Compound, Case, Functional, Remark, Thermochemical threshold energy at 0 K [eV]
gas-phase dissociative electron attachment e⁻ + TaEtCl4 → TaEtCl3⁻ + Cl, -, r²SCAN-D4//ωB97X-D3(BJ), not checked against measurements; a ground state's spin is unsure, 2.70
gas-phase dissociative electron attachment e⁻ + TaCl3(OtBu) → TaCl3 + OtBu⁻, -, PBE0-D3(BJ)//ωB97X-D3(BJ), not checked against measurements; a ground state's spin is unsure, 2.99
gas-phase electron-impact dissociative ionization ReOCl + e⁻ → O⁺ + ReCl + 2e⁻, -, B2GP-PLYP-D3(BJ)//ωB97X-D3(BJ), not checked against measurements; a ground state's spin is unsure, 20.48
EI fragmentation TiCl3(OH) + e⁻ → [OH]⁺ + TiCl3 + 2e⁻ (gas phase), -, CCSD(T)//ωB97X-D3(BJ), not checked against measurements; some of this molecule's thresholds have a large triples correction, 17.46
the gas-phase dissociative ionization e⁻ + ZrH(NHMe)3 → ZrH(NHMe)2⁺ + NHMe + 2 e⁻, -, PBE0-D3(BJ)//ωB97X-D3(BJ), not checked against measurements, 9.81
gas-phase dissociative ionization e⁻ + GaMe2(OPh) → GaMe(OPh) + CH3⁺ + 2 e⁻, -, r²SCAN-D4//ωB97X-D3(BJ), not checked against measurements, 13.11
EI fragmentation Ru(C4H6)(CO)2 + e⁻ → [CO]⁺ + Ru(C4H6)(CO) + 2e⁻ (gas phase), ligand: butadiene, B2GP-PLYP-D3(BJ)//ωB97X-D3(BJ), not checked against measurements, 16.07
gas-phase electron-impact dissociative ionization ScBr2(NH2) + e⁻ → Br⁺ + ScBr(NH2) + 2e⁻, -, ωB97M-V//ωB97X-D3(BJ), not checked against measurements, 16.30
the gas-phase dissociative ionization e⁻ + PMe2(SMe) → PMe(SMe) + CH3⁺ + 2 e⁻, -, r²SCAN-D4//ωB97X-D3(BJ), not checked against measurements, 12.74
gas-phase electron-impact dissociative ionization GeHBr + e⁻ → H⁺ + GeBr + 2e⁻, -, CCSD(T)//ωB97X-D3(BJ), not checked against measurements, 16.38
gas-phase electron-impact dissociative ionization GaCl3(AsH3) + e⁻ → Cl⁺ + GaCl2(AsH3) + 2e⁻, -, PBE0-D3(BJ)//ωB97X-D3(BJ), not checked against measurements, 17.22
the gas-phase dissociative ionization e⁻ + CH2OH → HCHO⁺ + H + 2 e⁻, parent molecule: hydroxymethyl radical, r²SCAN-D4//ωB97X-D3(BJ), not checked against measurements, 12.01
the gas-phase dissociative ionization e⁻ + ZrCl2(OMe)2 → ZrCl(OMe)2 + Cl⁺ + 2 e⁻, -, ωB97M-V//ωB97X-D3(BJ), not checked against measurements, 18.07
gas-phase dissociative ionization e⁻ + NsBu2 → CH3CH2CHNCH(CH3)CH2CH3⁺ + CH3 + 2 e⁻, parent molecule: di-sec-butylaminyl radical, r²SCAN-D4//ωB97X-D3(BJ), not checked against measurements, 8.86
the gas-phase dissociative electron attachment e⁻ + CH2(SiCl3)2 → SiCl3CHSiCl3⁻ + H, parent molecule: bis(trichlorosilyl)methane, ωB97M-V//ωB97X-D3(BJ), not checked against measurements, 0.79
gas-phase dissociative ionization e⁻ + Y(OMe)2 → Y(OMe) + OCH3⁺ (rearranged) + 2 e⁻, -, r²SCAN-D4//ωB97X-D3(BJ), not checked against measurements, 12.06
gas-phase dissociative electron attachment e⁻ + ZrCl3(dmp) → ZrCl3 + dmp⁻, dmp: 3-dimethylaminopropyl, ωB97M-V//ωB97X-D3(BJ), not checked against measurements, 3.74
gas-phase ion-pair formation e⁻ + NMe2Pr → nPr⁺ (rearranged) + NMe2⁻ + e⁻, "parent molecule: N,N-dimethylpropylamine", r²SCAN-D4//ωB97X-D3(BJ), not checked against measurements, 9.71
gas-phase dissociative electron attachment e⁻ + SnMe(NMe2)3 → SnMe(NMe2)2⁻ + NMe2, -, B2GP-PLYP-D3(BJ)//ωB97X-D3(BJ), not checked against measurements, 0.61
reaction LaCl3(PH3)(g) + e⁻ → LaCl3⁻(g) + PH3⁺(g) + e⁻, -, PBE0-D3(BJ)//ωB97X-D3(BJ), not checked against measurements, 8.96
the gas-phase dissociative electron attachment e⁻ + SO2Br → SOBr⁻ + O, -, B2GP-PLYP-D3(BJ)//ωB97X-D3(BJ), not checked against measurements; a ground state's spin is unsure, 1.58
EI fragmentation SiF(OH)2 + e⁻ → [OH]⁺ + SiF(OH) + 2e⁻ (gas phase), -, B2GP-PLYP-D3(BJ)//ωB97X-D3(BJ), not checked against measurements, 16.34
gas-phase dissociative ionization e⁻ + AlCl3(PMe3) → AlCl3 + PMe3⁺ + 2 e⁻, -, B2GP-PLYP-D3(BJ)//ωB97X-D3(BJ), not checked against measurements, 9.34
reaction RuHCl2(g) + e⁻ → RuHCl⁺(g) + Cl(g) + 2e⁻, -, CCSD(T)//ωB97X-D3(BJ), not checked against measurements, 12.31
gas-phase electron-impact dissociative ionization BiOCl + e⁻ → Cl⁺ + BiO + 2e⁻, -, B2GP-PLYP-D3(BJ)//ωB97X-D3(BJ), not checked against measurements, 15.71
gas-phase dissociative ionization e⁻ + WCl5(PMe3) → WCl4(PMe3)⁺ + Cl + 2 e⁻, -, PBE0-D3(BJ)//ωB97X-D3(BJ), not checked against measurements, 9.99
reaction CHF3(g) + e⁻ → CHF2⁺(g) + F(g) + 2e⁻, -, PBE0-D3(BJ)//ωB97X-D3(BJ), -, 14.07
gas-phase dissociative ionization e⁻ + MgCp(NCO) → Mg(NCO)⁺ + Cp + 2 e⁻, -, ωB97M-V//ωB97X-D3(BJ), not checked against measurements, 11.33
gas-phase electron-impact dissociative ionization NHF + e⁻ → H⁺ + NF + 2e⁻, -, ωB97M-V//ωB97X-D3(BJ), not checked against measurements, 16.63
dissociative electron attachment to gas-phase IrI3 yielding IrI2⁻ + I, -, CCSD(T)//ωB97X-D3(BJ), "not checked against measurements; includes a large, rough spin-orbit shift; a ground state's spin is unsure", -1.84
the gas-phase ion-pair formation e⁻ + c-C4H6F2 → C4H6F⁺ (SMILES F[C]1CCC1) + F⁻ + e⁻, "parent molecule: 1,1-difluorocyclobutane", CCSD(T)//ωB97X-D3(BJ), not checked against measurements, 8.98
the gas-phase dissociative electron attachment e⁻ + Si(SiCl3)Cl → Si(SiCl3) + Cl⁻, -, B2GP-PLYP-D3(BJ)//ωB97X-D3(BJ), not checked against measurements, 0.67